Cd2Hg3Zn2Te7 (space group P1), Ga substituting for Hg (site 3 of 3), 1 in 6
functional: BEEF-vdW
remark: doubtful: it includes the strain energy of another functional's geometry
substitution energy: -0.18 eV

tetragonal BaCu2P2 (space group P4/nmm, #129), (100) facet, film thickness 4.2 Å
functional: vdW-DF-cx
density of states within about 0.2 eV of the Fermi level: 0.489 states/eV per atom

rhombohedral Mg4SeTe3 (space group R3m, #160), (11-20) facet, film thickness 8.9 Å
functional: PBEsol+D3(BJ)
remark: doubtful: it includes the strain energy of another functional's geometry
surface energy: 0.58 J/m2

tetragonal CoMo2Ti3 (space group P4/mmm, #123), (110) facet, film thickness 8.7 Å
functional: PBEsol
net moment: 0.00 μB/atom

hexagonal diiron silicide (Fe2Si) (space group P-62m, #189), (10-10) facet, film thickness 16.7 Å
functional: r2SCAN
density of states within about 0.2 eV of the Fermi level: 0.476 states/eV per atom
spin polarisation near the Fermi level: -49.46 %
largest spin moment on one atom: 2.757 μB

trigonal Co2CuNi3 (space group P-3m1, #164), (0001) facet, film thickness 18.2 Å
functional: r2SCAN
net moment: 0.98 μB/atom

monoclinic elemental silicon (Si) (space group P21/m, #11), neutral He interstitial defect (He(i)), relative to the pure elements, supercell of 36 atoms
functional: r2SCAN+rVV10
defect formation energy: 0.20 eV

Ta3Cr (space group Fm-3m)
functional: WC
density of states within about 0.4 eV of the Fermi level: 1.230 states/eV per atom

Cu4Pt, (001) film, about 7 Å thick, with iron in place of the outermost copper
functional: r2SCAN
work function: 4.73 eV

hexagonal NiSiTa (space group P-62m, #189), (10-10) facet, film thickness 21.2 Å
functional: BEEF-vdW
density of states within about 0.2 eV of the Fermi level: 0.766 states/eV per atom

monoclinic Rb2S4SnTh (space group P2/m, #10), neutral Rb vacancy (VRb) (site 1 of 2), 32-atom simulation cell
functional: r2SCAN
mean outward shift of the defect site's first shell of neighbours: 0.088 Å
largest shift of a host atom: 0.114 Å

orthorhombic Al2HfN2Zr5 (space group Amm2, #38)
functional: HSE06
calculated band gap: 0.00 eV

orthorhombic F7Fe4O (space group Imm2, #44), Ru incorporated on the Fe sublattice (RuFe) (site 1 of 3), substitution level 1/12
functional: PBEsol
remark: doubtful: the moment doesn't fit the electron count, so bands are partly filled on this k-mesh
net spin moment of the cell: 3.106 μB
largest spin moment on one atom: 3.583 μB

tetragonal C3Hf2Zr (space group I4/mmm, #139), (110) facet, film thickness 4.6 Å
functional: HSE06
density of states within about 0.2 eV of the Fermi level: 0.050 states/eV per atom

rhombohedral AsInTeZn (space group R3m, #160)
functional: PBEsol
remark: doubtful: the gap is so narrow that the bands may be inverted
mean electron mass: 0.03 m_e

orthorhombic Ga3InSb4 (space group Pmm2, #25), Ge incorporated on the Sb sublattice (GeSb) (next to 4 Ga), substitution level 1/16
functional: HSE06
calculated widest gap near the Fermi level: 0.491 eV
calculated gap between filled and empty levels: 0.000 eV
measured: undoped Ga0.75In0.25Sb (alloy, F-43m): band gap = 0.5 eV (polycrystal, 300 K, electrical and optical)

tetragonal Cu3Ni3Pd4Rh2 (space group I4/mmm, #139)
functional: PET-OMat-S (machine-learned potential)
shear modulus (Hill average): 63.12 GPa
Young's modulus (Hill average): 168.5 GPa
highest zone-centre vibration of the computed cell: 242.4 cm⁻¹
energy of mixing from RhNi3Pd2 and RhCu3Pd2 in the P4/mmm structure: 2.844 meV/atom
Poisson's ratio (Hill average): 0.335
longitudinal speed of sound in a polycrystal: 4.931 km/s

Nb2W2O11 (space group R-3m)
functional: EV93
mean electron mass: 0.73 m_e

tetragonal Hf5MoRu4 (space group P4/mmm, #123)
functional: PET-OMat-S (machine-learned potential)
shear modulus (Hill average): 85.16 GPa
Young's modulus (Hill average): 221.7 GPa
elastic constant C11: 338.6 GPa
elastic constant C12: 116.0 GPa
elastic constant C13: 107.7 GPa
elastic constant C33: 335.6 GPa

L12 Ag3In, Li incorporated on the In sublattice (LiIn), substitution level 1/8
functional: r2SCAN
lattice constant a: 4.171 Å
mean distance from the doped site to its 12 nearest neighbours: 2.914 Å
change in volume per atom: -1.030 %

Mg2CdZn2S5 (space group I-4m2), (100) surface, 5.9 Å film
functional: PBEsol
electron affinity: 3.65 eV

tetragonal Al5Cu4Ni (space group P4/mmm, #123), (101) facet, film thickness 11.6 Å
functional: r2SCAN+rVV10
work function: 4.55 eV

GaInSeTe, Cd incorporated on the In sublattice (CdIn) in a sheet, substitution level 1/9
functional: r2SCAN
remark: doubtful
work function: 5.27 eV

Mo2WPt6Cu3 (space group Cmmm)
functional: optPBE-vdW
calculated band gap: 0.00 eV